Simulation summary

Calculations on the reaction Al(iBu)3 → Al(iBu)2* + iBu* (Al(iBu)3 = triisobutylaluminium) at a full inhibitor layer of (dimethylamino)trimethylsilane (bound by SiMe3(NMe2) → SiC5H14N* + ½ H2; 2.0 per nm²), less one molecule per cell, on bare W(110) (1.48 nm² cell, gas at 10 Pa) with transition-state theory on r2SCAN+rVV10 (remark: not checked against measurements; from a constrained structure, not a true saddle; with estimated vibrations) yield a Arrhenius activation energy of the reaction from the adsorbed state (250 °C) of 0.04 eV, a log10 of the prefactor of the reaction from the adsorbed state in s⁻¹ (250 °C) of 13.1, a log10 of the rate constant of the reaction from the adsorbed state in s⁻¹ (250 °C) of 12.7, a log10 of the reverse rate constant in s⁻¹ (250 °C) of 11.4 and a log10 of the forward rate per site in s⁻¹, ignoring the reverse reaction (250 °C) of 4.2. Calculations on the reaction [C8H17O3P]H* + Ru(EtCp)2 → [C8H17O3P]Ru(EtCp)* + EtCpH (Ru(EtCp)2 = bis(ethylcyclopentadienyl)ruthenium) at a full inhibitor layer of octylphosphonic acid (bound by OctPO3H2 + OH* → PC8H18O3* + H2O; 4.1 per nm²), less one molecule per cell, on non-crystalline SiO2 with 4.1 surface OH groups per square nanometer (1.45 nm² supercell, gas pressure 10 Pa) with transition-state theory on HSE06-D3(BJ)//r2SCAN+rVV10 (remark: not checked against measurements; a higher saddle may lie on the way; from a constrained structure, not a true saddle; one patch of a glass that a learned potential made; the reference layer relaxed to a lower form; the slab has a lower form; with estimated vibrations) yield a Arrhenius activation energy of the reaction from the adsorbed state (250 °C) of 3.25 eV, a log10 of the rate constant of the reaction from the adsorbed state in s⁻¹ (250 °C) of -20.2 and a log10 of the reverse rate constant in s⁻¹ (250 °C) of 8.2.